Calculated properties

Calculations on the reaction Si-CH3 + HCl → Si-Cl + CH4 of one molecule with one Si-CH3 bond in hydrogenated amorphous silicon carbonitride (a-SiCN:H, 39 at.% H, Si36N22C28H54 cell) (at one 1.87 Å bond picked for a low transition state and for a low product, with the attacked Si bonded to 2 N and 2 C, and the leaving C to 3 H and 1 Si at angles of 110°, 111° and 113° to the bond) with PBE0-D3(BJ) on r²SCAN+rVV10 geometries (remark: not checked against measurements; the glass is a bond-switching model) yield an energy of the pre-reaction complex relative to the gas-phase molecule and the bare glass of 0.04 eV.
Calculations on the gas-phase dissociative electron attachment e⁻ + Co(OH) → Co⁻ + OH with r²SCAN-D4//ωB97X-D3(BJ) (remark: not checked against measurements) yield a thermodynamic threshold energy at 0 K of 2.68 eV.
Calculations on the aqueous half-reaction [SbOF(OH)4]²⁻ + 2 H⁺ + 2 e⁻ ⇌ [SbF(OH)4]²⁻ + H2O with PBE0-D3(BJ)/SMD//B3LYP-D4 with no outer waters (remark: the same calculation in ωB97M-V/SMD missed its lab check; the method's mean absolute error on like measurements is 0.38 V) yield a standard electrode potential vs SHE of 0.37 V.
With r²SCAN+rVV10//rev-vdW-DF2, we obtain for CH2C(C)CH adsorbed on Ru(0001) (remark: the same calculation in rev-vdW-DF2 missed its lab check) an E_form using CH4 gas and H2 gas as references of 4.31 eV.
With harmonic transition-state theory on RPBE//rev-vdW-DF2, we obtain for the reaction (EtCp)* → cyclo[C(CHCH3)CHCHCHCH]* + H* on Al/Ir-terminated IrAl(110) a log10(k1/s⁻¹), forward step, T = 200 °C of 9.8, a log10(k1/s⁻¹), forward step, T = 300 °C of 10.3, a log10(k1/s⁻¹), forward step, T = 400 °C of 10.6 and a log10 of the reverse reaction rate per site in s⁻¹ at unit coverages and 300 °C of 6.7.
Calculations on ZrO2:Ca (Pca2₁, 3.12% cation-site substitution, 1.56% of O sites vacant for charge balance) (Zr31CaO63 SQS (one configuration), (111) film strained biaxially by +2%, collective polarization reversal, o-t-o path) with LDA (remark: the same calculation in r2SCAN+rVV10 missed its lab check; real films switch at far lower fields) yield a homogeneous-switching coercive field from the path's steepest slope, forward of 5.5 MV/cm and a backward-switching intrinsic Ec, from the steepest gradient of the energy–polarization path of 4.9 MV/cm.
With r²SCAN-D4//ωB97X-D3(BJ), we obtain for the gas-phase electron-impact dissociative ionization Pt(CO)3(NH3) + e⁻ → CO⁺ + Pt(CO)2(NH3) + 2e⁻ (remark: not checked against measurements) a thermodynamic threshold energy at 0 K of 14.78 eV.
With r²SCAN + T-matrix and Boltzmann transport, we obtain for substitutional Ca on the Ge site in zinc blende Ge0.5Si0.5 (ordered model, q = -2, Ca relaxed off-site, without phonon–carrier scattering, n_def = 1×10²⁰ cm⁻³) (remark: this method missed its lab check on dopants that give free carriers; the real, disordered material conducts heat much less well; rough, as an atom is too loosely held to be harmonic) a ⟨τph-def⁻¹⟩ at 0.5 THz of 0.10 ns⁻¹, a ⟨τph-def⁻¹⟩ at 1 THz of 1.9 ns⁻¹, a ⟨τph-def⁻¹⟩ at 1.5 THz of 22 ns⁻¹, a ⟨τph-def⁻¹⟩ at 2 THz of 100 ns⁻¹, a ⟨τph-def⁻¹⟩ at 3 THz of 160 ns⁻¹ and a ⟨τph-def⁻¹⟩ at 4 THz of 130 ns⁻¹.
With PBEsol ΔSCF on r²SCAN+rVV10 geometries, we obtain for a C atom (in C3H9Si; bonded to 3 H and Si; one of 3 alike) of reacted SiMe3Cl (split into C3H9Si (on O) and Cl (on In)) on amorphous InGaZnO4 surface at a coverage of 6.9 OH per nm² (0.86 nm⁻² coverage) (remark: not checked against measurements; one small patch, and a learned potential made the glass; the surface is metastable, as it has a lower form; other products may be lower) a ΔEB(C 1s) relative to C bound to one Si and 3 H in gaseous (CH3)3SiCl of -0.80 eV.
Calculations on gaseous HOCH2CH2OH (name: ethylene glycol) with r²SCAN-D4//ωB97X-D3(BJ) yield an ionization energy (adiabatic) of 9.20 eV.
Calculations on ruthenium impurity atoms dissolved in NbN [P-6m2] (element-rich limits at μi = μi(pure element) or where a vacancy formation energy reaches zero, other compounds neglected) with RPBE on r²SCAN geometries (remark: not checked against measurements) yield an equilibrium activation energy for diffusion by the interstitial mechanism, relative to its most stable site (Nb-rich limit) of 7.92 eV and an equilibrium activation energy for diffusion by the interstitial mechanism, relative to its most stable site (N-rich limit) of 9.83 eV.
Calculations on RhBi2 [P21/c] (r2SCAN structure, axes b < a < c) with PBEsol + Boltzmann transport with a constant mean free path (remark: the same calculation in r2SCAN missed its lab check; so anisotropic that a polycrystal's value can lie far from the mean) yield a directional mean of the ordinary Hall coefficient for ωcτ ≪ 1 at 295 K (RH < 0 for electrons) of -8.49 ×10⁻¹⁰ m³/C.
With rev-vdW-DF2, we obtain for a parallel bilayer of GaS on H-MoTe2 in AbA CaaC stacking (stacking listed bottom to top, anions in uppercase, layers strained to a common in-plane lattice constant) (remark: not checked against measurements) a vacuum-aligned VBM (upper-side vacuum) of -5.096 eV and a conduction band minimum relative to the top vacuum level of -4.051 eV.
With r²SCAN + harmonic transition-state theory, we obtain for an unsaturated Si bond with three Si back-bonds near the SiO2/Si0.75Ge0.25(001) interface, Si0.75Ge0.25 being strained to Si (0.8 Å into the Si0.75Ge0.25 from interface 2, total charge 0, reaction: Si• + H2 → Si-H + H) (remark: one path at one site in one model; the released atom ends up bonded, not free; an end point may not be fully relaxed; only H's modes are counted; no tunnelling; the same calculation in HSE06 missed its lab check) a hydrogen-to-deuterium isotope effect on the forward reaction rate at 125 °C of 4.2 and a hydrogen-to-deuterium isotope effect on the forward reaction rate at 400 °C of 2.7.
Calculations on the reaction RuCp2 → C10H9Ru* + H* (by C-H scission; RuCp2 = bis(cyclopentadienyl)ruthenium) on pristine W(110) (surface cell area 1.13 nm², p = 10 Pa) with transition-state theory on optB88-vdW//r²SCAN+rVV10 (remark: r2SCAN+rVV10 missed its lab check on sticking probabilities; crowded by its periodic images; the adsorbed molecule has a nearly broken bond; with estimated vibrations) yield an Arrhenius activation energy Ea with the adsorbed state as initial state, T = 250 °C of 0.11 eV and a log10(k/s⁻¹) from the adsorbed state at 250 °C of 12.0.
Calculations on inward diffusion of H at the Mo(110) surface (1.8 H atoms/nm², from its most stable site up to 2.15 Å deep to that 2.15 to 4.3 Å deep, no tunneling) with r²SCAN+rVV10 + harmonic transition-state theory on rescaled rev-vdW-DF2 geometries and vibrations yield a log₁₀ k (T = 200 °C, k in s⁻¹) of 10.5, a log₁₀ k (T = 300 °C, k in s⁻¹) of 11.0 and a log₁₀ k (T = 400 °C, k in s⁻¹) of 11.3.
With rev-vdW-DF2, we obtain for dissociation of adsorbed SiH2I into adsorbed SiH2 and an adsorbed I atom on Si-terminated IrSi(011) (axes b < a < c) (remark: this method missed its lab check) an activation energy from the adsorbed reactant of 0.11 eV.
Calculations on an O atom (neighbours Zn at 1.95 Å (which has 5 O), Zn at 2.02 Å (4 O), In at 2.16 Å (4 O), In at 2.17 Å (5 O)) in a-In-Zn-O (cation ratio In:Zn = 1:1) (undefected host, quenched structure no. 2, broadening width 1 eV, energies corrected to reproduce the experimental peak in ZnO) with LAK with a full core hole on r²SCAN geometries (remark: not checked against measurements; a learned potential made the glass) yield a σ_peak (O K-edge absorption, 1st of 3 peaks) of 0.82 Mb, an oxygen K-edge photoabsorption cross section at peak 2 of 3 of 0.96 Mb and a peak absorption cross section σ_peak at the oxygen K edge (3rd peak out of 3) of 0.41 Mb.
With B2GP-PLYP-D3(BJ)//ωB97X-D3(BJ), we obtain for the gas-phase dissociative electron attachment e⁻ + AlHMe2 → AlMe2 + H⁻ (remark: not checked against measurements) a thermodynamic threshold energy at 0 K of 3.03 eV.
With transition-state theory on rev-vdW-DF2//r²SCAN+rVV10, we obtain for the reaction Hf(NMe2)4 → C8H23HfN4* + H* (by C-H scission; Hf(NMe2)4 = tetrakis(dimethylamido)hafnium) on bare NiAl(110) (0.92 nm² cell, gas at 10 Pa) (remark: this method missed its lab check on sticking probabilities; assumes that the H is carried off; crowded by its periodic images; with estimated vibrations) a base-10 logarithm of the per-site net rate in s⁻¹ at 150 °C, assuming no competing reactions of 2.8, a base-10 logarithm of the per-site net rate in s⁻¹ at 250 °C, assuming no competing reactions of 3.9, a base-10 logarithm of the per-site net rate in s⁻¹ at 350 °C, assuming no competing reactions of 2.8 and a base-10 logarithm of the per-site net rate in s⁻¹ at 450 °C, assuming no competing reactions of 1.6.
Calculations on gaseous RuH(SiH3)(acac)2(CO) (acac: acetylacetonate) with ωB97X-D3(BJ) (remark: a species has a lower, rearranged form) yield a μ_tot of 3.92 D.
With r²SCAN+rVV10, we obtain for Lu-doped tetragonal (P42/nmc) Hf0.5Zr0.5O2 with Lu on 6.25% of cation sites and compensating vacancies on 1.56% of O sites (epitaxially strained to the (001) plane of the polar phase at -2% biaxial strain, in its own lowest-energy orientation, single Hf15Zr15Lu2O63 SQS) an average AIM (Bader) charge of Lu of 2.23 e, an average AIM (Bader) charge of Hf of 2.73 e, an average AIM (Bader) charge of Zr of 2.70 e and an average AIM (Bader) charge of O of -1.36 e.
With HSE06-D3(BJ)//r²SCAN+rVV10, we obtain for the reaction O-H* + TiCl4 → O-TiCl3* + HCl at a full inhibitor layer of acetic acid (bound by AcOH + OH* → C2H3O2* + H2O; 4.1 per nm²), less one molecule per cell, on a-TiO2 with a surface OH coverage of 4.1 per nm² (1.46 nm² surface unit cell) (remark: not checked against measurements; one patch of a glass that a learned potential made) a transition-state energy referenced to the reactants at infinite separation of -0.61 eV, an activation energy Ea referenced to the adsorbed state of 0.36 eV, an inhibitor-induced shift in transition-state energy (inhibited minus uninhibited surface, each at its best site) of 0.68 eV, a ΔE, separated reactants → adsorbed products of -1.05 eV and a net reaction energy with reactants and products at infinite separation of -0.69 eV.
Calculations on methanesulfonic acid adsorbed on a-Si3N4 with an areal density of 4.3 per nm² for NH2 and 4.3 per nm² for NH (1.16 nm² surface unit cell) with HSE06-D3(BJ)//r²SCAN+rVV10 (remark: not checked against measurements; one patch of a glass that a learned potential made; the slab has a lower form) yield a non-dissociative adsorption energy (negative if bound) of -1.17 eV.